{"compound": "clean silicon (111) surface with its 2×2 adatom–rest-atom reconstruction", "system": "O atom (in C2H4O2; bonded to C, and to Si of the surface) of reacted acetic acid (inserted into a surface Si-Si bond), adsorption density 0.65 nm⁻²", "method": "r2SCAN on r2SCAN+rVV10 geometries", "remark": "the real surface's full reconstruction is left out; other products may be lower", "ground-state QTAIM charge of O [e]": -1.38, "final-state partial charge on O from Bader analysis, including the charge of the core hole [e]": -0.82, "screening electrons gained by the adsorbate with the core hole (Bader count, which overstates charge transfer)": 0.37}
{"compound": "α-cristobalite SiO2(101) surface with 4.9 single silanol groups per nm²", "system": "O atom (in C9H17N2O3Ti; bonded to 2 O) of the adsorbed product of the step O-Ti(C5H5)(NMe2)2* + O3 → O-Ti(NMe2)2(C5H5O3)* (earlier: TiCp(NMe2)3 binds at O-H and loses NMe2 as HNMe2), adsorption density 0.61 nm⁻²", "method": "r2SCAN on r2SCAN+rVV10 geometries", "remark": "the product may have lower forms", "ground-state QTAIM charge of O [e]": -0.06}
{"compound": "Ta4N5", "space_group": "I4/m", "system": "O migration by the interstitial mechanism, at the highest saddle for diffusion along [001], O next to 1 N, host N displaced off the lattice sites", "method": "r²SCAN", "q_Bader(O) [e]": -0.89, "O Bader volume [Å3]": 9.1}
{"compound": "OH/H-terminated Si0.5Ge0.5(100) (OH on Si and H on Ge of each dimer, alternating sides along the row)", "system": "surface O atom (bonded to Si, and to Si of the adsorbate; level with the adsorbate-free surface's top heavy atom) beside the adsorbed product of the step O-H* + SiH3(NiPr2) → O-SiH3* + HNiPr2, adsorption density 0.82 nm⁻²", "method": "r2SCAN on r2SCAN+rVV10 geometries", "remark": "one random arrangement of the alloy; the product may have lower forms", "ground-state QTAIM charge of O [e]": -1.65, "final-state partial charge on O from Bader analysis, including the charge of the core hole [e]": -0.95}
{"compound": "ordered Hf0.5Zr0.5O2", "space_group": "No. 7", "system": "Sr_{Hf}–F_{O} complex, polar orthorhombic polymorph, (001) planes occupied alternately by hafnium and zirconium, defect of net charge -1 at the oxygen position 2.04 to 2.13 Å from 2 Hf and 2.17 Å from 1 Zr", "method": "r²SCAN", "Q_O (Bader, single atom at r = 2.4 Å from the defect centre) [e]": -1.31, "Q_O (Bader, single atom at r = 2.6 Å from the defect centre) [e]": -1.33, "Q_O (Bader, single atom at r = 2.7 Å from the defect centre) [e]": -1.34, "Q_O (Bader, single atom at r = 2.8 Å from the defect centre) [e]": -1.30, "Q_Hf (Bader, single atom at r = 2.9 Å from the defect centre) [e]": 2.66, "Q_Zr (Bader, single atom at r = 2.9 Å from the defect centre) [e]": 2.67}
{"compound": "hydroxylated monoclinic HfO2(001) surface (7.6 bridging OH/nm²)", "system": "O atom (in C7H12HfNO; bonded to H and Hf, and to Hf of the surface) of the adsorbed product of the step O-Hf(C5H5)(NMe2)2* + H2O → O-Hf(C5H5)(NMe2)(OH)* + HNMe2 (earlier: HfCp(NMe2)3 binds at O-H and loses NMe2 as HNMe2), adsorption density 0.95 nm⁻²", "method": "r2SCAN on r2SCAN+rVV10 geometries", "remark": "the product may have lower forms", "ground-state QTAIM charge of O [e]": -1.28, "final-state partial charge on O from Bader analysis, including the charge of the core hole [e]": -0.83, "screening electrons gained by the adsorbate with the core hole (Bader count, which overstates charge transfer)": 0.20}
{"compound": "hexagonal La2O3", "system": "H_{i}–Y_{La} complex, defect charge of -1", "method": "r²SCAN", "Q_O (Bader, single atom at r = 3.2 Å from the defect centre) [e]": -1.45, "⟨q_Bader⟩ over 2 O atoms at 3.8 Å from the defect centre [e]": -1.39, "⟨q_Bader⟩ over 2 O atoms at 4.1 Å from the defect centre [e]": -1.36, "⟨q_Bader⟩ over 2 La atoms at 4.6 Å from the defect centre [e]": 2.08, "Q_O (Bader, single atom at r = 4.9 Å from the defect centre) [e]": -1.45, "Q_O (Bader, single atom at r = 5.0 Å from the defect centre) [e]": -1.36}
{"compound": "rhombohedral AlLaO3", "space_group": "No. 167", "system": "H_{i}–Sr_{La} complex, defect charge of 0", "method": "r²SCAN", "Q_O (Bader, single atom at r = 1.8 Å from the defect centre) [e]": -1.49, "Q_O (Bader, single atom at r = 1.9 Å from the defect centre) [e]": -1.56, "Q_O (Bader, single atom at r = 2.3 Å from the defect centre) [e]": -1.57, "Q_O (Bader, single atom at r = 2.6 Å from the defect centre) [e]": -1.56, "Q_Al (Bader, single atom at r = 2.6 Å from the defect centre) [e]": 2.51, "Q_Al (Bader, single atom at r = 2.7 Å from the defect centre) [e]": 2.52}
{"compound": "O-precovered Ru(0001) (0.25 ML, hcp sites, 2×2)", "system": "O atom (bonded to H and Si, and to Ru of the surface; donating an H bond to O) of intact adsorbed SiMe3(OH), adsorption density 0.99 nm⁻²", "method": "r2SCAN on r2SCAN+rVV10 geometries", "ground-state QTAIM charge of O [e]": -1.43, "final-state partial charge on O from Bader analysis, including the charge of the core hole [e]": -0.93, "screening electrons gained by the adsorbate with the core hole (Bader count, which overstates charge transfer)": 0.29}
{"compound": "HfSiO4", "space_group": "No. 141", "system": "H_{i}–Al_{Si} complex, defect charge of 0", "method": "r²SCAN", "Q_O (Bader, single atom at r = 0.9 Å from the defect centre) [e]": -1.43, "Q_O (Bader, single atom at r = 1.9 Å from the defect centre) [e]": -1.43, "Q_O (Bader, single atom at r = 2.1 Å from the defect centre) [e]": -1.43, "Bader charge on a single O atom at 2.6 Å from the defect centre, the lower of 2 distinct values there [e]": -1.50, "net Bader charge of one oxygen atom located 2.6 Å from the center of the defect, for the higher-valued of 2 kinds of site there [e]": -1.43, "Q_O (Bader, single atom at r = 2.7 Å from the defect centre) [e]": -1.48}
{"compound": "clean surface of Al2O3 in the amorphous phase", "system": "surface O atom (bonded to 2 Al, and to Zn of the adsorbate; 0.3 Å below the adsorbate-free surface's top heavy atom) beside intact adsorbed ZnEt2, adsorption density 0.90 nm⁻²", "method": "r2SCAN on r2SCAN+rVV10 geometries", "remark": "one small patch, and a learned potential made the glass; at best metastable, as a reacted form is lower; a bond of the surface opens", "ground-state QTAIM charge of O [e]": -1.57, "final-state partial charge on O from Bader analysis, including the charge of the core hole [e]": -0.92}
{"compound": "β-Ga2O3", "space_group": "C2/m", "system": "Li on Ga's site next to a vacancy of O, charge 0, on the O site with 3 Ga at 1.84 to 1.94 Å and the Ga site with 4 O at 1.84 to 1.87 Å", "method": "r²SCAN", "Q_O (Bader, single atom at r = 3.9 Å from the defect centre) [e]": -1.31, "Q_O (Bader, single atom at r = 4.0 Å from the defect centre) [e]": -1.30, "Q_O (Bader, single atom at r = 4.1 Å from the defect centre) [e]": -1.30}
{"compound": "cubic Y2O3", "space_group": "Ia-3", "system": "Zr on Y's site next to interstitial H, charge 0, on the Y site with 6 O at 2.28 Å, atom: O with 1 Zr at 2.15 Å and 3 Y at 2.30 to 2.39 Å, 2.1 Å from the defect", "method": "r²SCAN", "O Bader charge q (ground state) [e]": -1.44, "change in O Bader charge relative to the perfect crystal [e]": 0.03}
{"compound": "hydroxylated monoclinic ZrO2(-111) surface (4.5 bridging OH/nm²)", "system": "surface O atom (bonded to 3 Zr, and to C of the adsorbate; 0.6 Å below the adsorbate-free surface's top heavy atom) beside intact adsorbed hexafluorobutadiene, adsorption density 0.75 nm⁻²", "method": "r2SCAN on r2SCAN+rVV10 geometries", "ground-state QTAIM charge of O [e]": -1.32, "final-state partial charge on O from Bader analysis, including the charge of the core hole [e]": -0.77}
{"compound": "bare (110) surface of rutile TiO2", "system": "surface O atom (bonded to H and 2 Ti; level with the adsorbate-free surface's top heavy atom) beside reacted acetic acid (split into C2H3O2 (on Ti) and H (on O)), adsorption density 0.87 nm⁻²", "method": "r2SCAN on r2SCAN+rVV10 geometries", "remark": "other products may be lower", "ground-state QTAIM charge of O [e]": -1.26, "final-state partial charge on O from Bader analysis, including the charge of the core hole [e]": -0.79}
{"compound": "alpha-quartz GeO2", "space_group": "P3121", "system": "P on Ge's site next to a vacancy of Ge, charge -3", "method": "r²SCAN", "Bader charge on a single O atom at 4.4 Å from the defect centre, the lower of 2 distinct values there [e]": -1.43, "net Bader charge of one oxygen atom located 4.4 Å from the center of the defect, for the higher-valued of 2 kinds of site there [e]": -1.27, "Q_O (Bader, single atom at r = 4.5 Å from the defect centre) [e]": -1.27, "Q_O (Bader, single atom at r = 5.9 Å from the defect centre) [e]": -1.26, "Q_O (Bader, single atom at r = 6.1 Å from the defect centre) [e]": -1.26}
{"compound": "bare GaN(10-10)", "system": "O atom (bonded to C) of intact adsorbed CO, coverage 1.01 per nm²", "method": "r2SCAN on r2SCAN+rVV10 geometries", "ground-state QTAIM charge of O [e]": -1.14, "final-state partial charge on O from Bader analysis, including the charge of the core hole [e]": -0.68, "screening electrons gained by the adsorbate with the core hole (Bader count, which overstates charge transfer)": 0.68}
{"compound": "clean (100) surface of germanium with p(2×2) ordering of buckled dimers", "system": "O atom (bonded to 2 H, and to Ge of the surface) of intact adsorbed H2O, adsorption density 0.78 nm⁻²", "method": "r2SCAN on r2SCAN+rVV10 geometries", "ground-state QTAIM charge of O [e]": -1.22, "final-state partial charge on O from Bader analysis, including the charge of the core hole [e]": -0.96, "screening electrons gained by the adsorbate with the core hole (Bader count, which overstates charge transfer)": 0.34}
{"compound": "bare β-Si3N4(0001)", "system": "O atom (in CHO; bonded to C, and to Si of the surface) of reacted HCOOH (split into OH (on Si) and CHO (on N and Si)), coverage 0.67 per nm²", "method": "r2SCAN on r2SCAN+rVV10 geometries", "remark": "the surface is metastable, as it has a lower form; other products may be lower", "ground-state QTAIM charge of O [e]": -1.35}
{"compound": "clean Mo(110) surface", "system": "O atom (bonded to C, and to 3 Mo of the surface) of intact adsorbed 2,2,6,6-tetramethyl-3,5-heptanedione (enol), adsorption density 0.65 nm⁻²", "method": "r2SCAN on r2SCAN+rVV10 geometries", "ground-state QTAIM charge of O [e]": -1.17, "final-state partial charge on O from Bader analysis, including the charge of the core hole [e]": -0.77, "screening electrons gained by the adsorbate with the core hole (Bader count, which overstates charge transfer)": 0.68}
{"compound": "Si2N2O", "space_group": "No. 36", "system": "V_{N}, defect charge of +3", "method": "r²SCAN", "remark": "metastable, as the same atoms form a lower defect; a lower, rearranged state exists", "Q_O (Bader, single atom at r = 4.6 Å from the defect centre) [e]": -1.66}